DFT results

Formula	Space group	Method	Result
PdRb5As2	No. 194	r2SCAN+rVV10	states at the Fermi level 0.28 per eV per atom
Cs3NaBe2F8	P-3m1	r2SCAN meta-GGA	mean Bader charge (Cs) 0.92 e; mean Bader charge (Na) 0.91 e; mean Bader charge (Be) 1.78 e; mean Bader charge (F) -0.90 e